First-principles data

[transition-state theory on r2SCAN+rVV10] OH-covered SiO₂ (101) surface (α-cristobalite model) with 4.9 (Si-O)3Si-OH groups per nm², etch step (*O)3SiF + HF(g) → (*O)2SiF2 + *OH (HF breaking the Si-O back bond), periodic surface cell, 1.63 nm² in area (remark: this method missed its lab check on barriers): log10 of the rate per empty site in s⁻¹ for gas-phase reactant at 1 Torr crossing the barrier at 250 °C = -5.5, log10 of the rate per empty site in s⁻¹ for gas-phase reactant at 1 Torr crossing the barrier at 600 °C = -2.3, common logarithm of the elementary-step rate constant in s⁻¹ at 25 °C, referenced to the adsorbed state = -12.3, common logarithm of the elementary-step rate constant in s⁻¹ at 250 °C, referenced to the adsorbed state = -1.8, common logarithm of the elementary-step rate constant in s⁻¹ at 600 °C, referenced to the adsorbed state = 3.8
[DFT-r2SCAN] low-density a-InGaZnO₄ model with ρ = 5.53 g·cm⁻³, 96 O atoms, sample 4, generated by quenching, no defect introduced (remark: not checked against measurements; a learned potential made the glass): atom-to-atom spread (1σ) of the initial-state O 1s shift = 0.39 eV, lowest O 1s binding energy relative to the mean over O atoms (initial state) = -0.84 eV, largest upward shift of the O 1s core-level binding energy from its site-averaged value (initial-state model) = 0.95 eV